DFT results

Formula, Symmetry, Case, Method, Remark, Result
ordered SnPbSSe0.5Te0.5, Pm, superlattice with a 4 + 4 repeat, PET-OMAD-S (machine-learned potential), -, energy of formation -0.42 eV per atom
ordered GaTe0.5Se0.5, -, "sheet, 2L, parallel, top-layer Te over bottom-layer Ga", PBE+D3(BJ), doubtful, electron affinity 4.55 eV
HfN, P63/mmc, -, PBEsol, -, density of states within about 0.4 eV of the Fermi level 0.259 states/eV per atom
GaSe, -, "sheet, 2L, parallel, top-layer Se over bottom-layer Ga", HSE06, -, ionization potential 5.97 eV
NiPdSTe, P3m1, -, PBEsol, -, calculated band gap 0.00 eV
In2Ga2P2BiSb, P3m1, superlattice with a 1 + 1 repeat, PW91, -, density of states within about 0.4 eV of the Fermi level 0.243 states/eV per atom
ordered In0.5Al0.25Ga0.25As, Pm, superlattice with a 1 + 1 repeat, PBEsol, -, mean distance from Ga to its 4 nearest neighbours 2.467 Å; mean distance from Al to its 4 nearest neighbours 2.465 Å
AlGaNAs, P3m1, -, WC, -, volume 16.5 Å³ per atom
AgIr, P4/mmm, 3 + 3 superlattice, PBE, -, energy of formation 0.15 eV per atom
InS, -, "sheet, bilayer, one layer rotated by 180°, S at the hollow site", PBE+D3(BJ), -, ionization potential 6.07 eV
FeBr2, -, "sheet, parallel bilayer, Br-on-Br stacking", rev-vdW-DF2, -, lattice constant a 3.666 Å; mean distance to the nearest neighbour 2.601 Å; height between the outermost atoms 9.800 Å; spacing of the two layers' centres 6.775 Å
Ga6As4BiSb, P-4m2, superlattice with a 1 + 1 repeat, MACE-MPA-0 (machine-learned potential), -, shear modulus (Hill average) 24.61 GPa; Young's modulus (Hill average) 63.58 GPa
ordered Mg0.5Cd0.5O, P-4m2, -, MACE-MPA-0 (machine-learned potential), -, elastic constant C44 42.85 GPa; highest zone-centre vibration of the computed cell 480.1 cm⁻¹; Poisson's ratio (Hill average) 0.358; longitudinal speed of sound in a polycrystal 5.312 km/s; transverse speed of sound in a polycrystal 2.500 km/s; elastic Debye temperature 343.8 K
WSSe, -, sheet, vdW-DF-cx, doubtful: it includes the strain energy of another functional's geometry, energy of formation -0.69 eV per atom
ordered In0.25Ga0.25Al0.5As0.75Sb0.25, P21, superlattice with a 2 + 2 repeat, PBEsol, -, volume 25.5 Å³ per atom
GaS, -, "sheet, two layers, turned 180°, S over Ga", PBE+D3(BJ), -, ionization potential 6.00 eV
Si6GeCSn4, Pc, superlattice with a 2 + 2 repeat, LAK, -, density of states within about 0.4 eV of the Fermi level 0.221 states/eV per atom
InGaS2, -, "sheet, two layers, turned 180°, S over In", rev-vdW-DF2, -, binding energy of the two layers 0.253 J/m²
HfSiC2, P63mc, -, MACE-MPA-0+D3(BJ) (machine-learned potential), -, shear modulus (Hill average) 18.80 GPa; Young's modulus (Hill average) 54.38 GPa; elastic constant C11 218.6 GPa; elastic constant C12 143.4 GPa; elastic constant C13 120.0 GPa; elastic constant C33 321.0 GPa
ordered Mg0.5Cd0.5GeAs2, I-4, superlattice with a 1 + 1 repeat, r2SCAN, -, density 4.840 g/cm³; mean distance to the nearest neighbour 2.489 Å; lattice constant a 5.969 Å; lattice constant c 11.20 Å; mean distance from Cd to its 4 nearest neighbours 2.654 Å; mean distance from Mg to its 4 nearest neighbours 2.607 Å
In2NaSr, Fm-3m, -, PBE, -, energy of formation -0.25 eV per atom
MoTe2, -, "sheet, bilayer, one layer rotated by 180°, Te at the hollow site", LDA, -, binding energy of the two layers 0.154 J/m²
CoNiSi4, P4/mmm, -, PBEsol, -, lattice constant a 3.784 Å; lattice constant c 5.334 Å; density 5.000 g/cm³; mean distance to the nearest neighbour 2.307 Å; mean distance from Si to its 10 nearest neighbours 2.530 Å
ordered Si0.5Ge0.5S2, Pccm, superlattice with a 1 + 1 repeat, PBE+D3(BJ), -, volume 24.6 Å³ per atom